First-principles data

SO3 (P6322, No. 182) by r²SCAN → density 4.466 g/cc, mean nearest-neighbour distance 1.697 angstrom, lattice parameter a 4.218 angstrom, unit-cell parameter c 3.863 angstrom, ⟨d⟩ from the S site to its 6 NNs 1.697 angstrom; vs lab value: SO3 (γ, Pna21): density = 2.29 g/cm³
FeP2 (I4/mcm) by TM → volume per atom 11.5 Å3/atom
Sr3PbO4 (Pm-3m) by PBEsol → K0 96 GPa
Pb3Si11 (I-4m2, No. 119) by LDA → density of states N(E) averaged over approximately EF ± 0.4 eV 0.117 states/eV per atom
Sr4SbBr5 (C2/m, No. 12) by r2SCAN+D3(BJ)-ATM → effective mass of electrons 0.46 mₑ
BaCaOS (P63mc) by HSE06 → theoretical bandgap energy 4.49 eV
2H-ScCuO2 (P63/mmc, No. 194), +1% uniaxial strain along [0001] by DD-r2SCANH → theoretical bandgap energy 4.10 eV; vs lab value: unstrained ScCuO2 (phase not stated): optical gap = 3.3 eV
ScAg2In4 (P4/mmm, No. 123) by optB88-vdW → formation enthalpy -0.17 eV/atom
Mo2RuIr5Al4 (I4/mmm, No. 139), -0.8% uniaxial strain along [100] by r²SCAN → volume per atom 13.7 Å3/atom
KNa2As (Immm, No. 71) by r²SCAN → volume per atom 24.7 Å3/atom
Ba2P (I41/amd, No. 141) by r²SCAN → density 3.458 g/cc, mean nearest-neighbour distance 3.156 angstrom, lattice parameter a 6.464 angstrom, unit-cell parameter c 14.05 angstrom, ⟨d⟩ from the Ba site to its 3 NNs 3.220 angstrom
AlB2N3 (P3m1, No. 156), +1% uniaxial strain along [11-20], other dimensions held by PET-OMAD-S (machine-learned potential) → elastic strain energy 1.273 meV atom⁻¹, applied uniaxial stress (σ > 0 for tension) 5.395 GPa
Ti2S2SeTe (P3m1, No. 156) by vdW-DF3-opt1 → density of states N(E) averaged over approximately EF ± 0.2 eV 0.396 states/eV per atom
FePTe (P21/c, No. 14) by MACE-MPA-0 (machine-learned potential) → volume per atom 16.1 Å3/atom
Pd2AgZn (Fm-3m, No. 225), at 8 GPa by HSE06 → lowest zone-center optical phonon frequency (negative if imaginary) 159.2 cm⁻¹
LaRu2SiAs (I4mm, No. 107), at 2 GPa by HISS+SOC → theoretical bandgap energy 0.00 eV
CoTeI (Pmmn, No. 59), at 3 GPa by optB88-vdW → density of states N(E) averaged over approximately EF ± 0.2 eV 0.506 states/eV per atom
RhPt2Al3 (P4/mmm, No. 123) by r²SCAN → volume per atom 14.0 Å3/atom
CoN (F-43m), -3% uniaxial strain along [110] by HSE06 → volume per atom 9.2 Å3/atom
Al5P3As2 (Imm2, No. 44), at 1 GPa by LDA → theoretical bandgap energy 1.35 eV
SnSb3 (R-3m, No. 166) by r2SCAN+rVV10 → density of states N(E) averaged over approximately EF ± 0.2 eV 0.294 states/eV per atom
Sc3IrGa5 (P-62m, No. 189) by HSE06 → volume per atom 17.5 Å3/atom
Mg2Cd2Hg2Te3S3 (C2, No. 5) by r²SCAN → effective mass of electrons 0.13 mₑ
Sc2GaN3 (I4/mmm), +2% biaxial strain in the (001) plane by HSE06 → theoretical bandgap energy 1.52 eV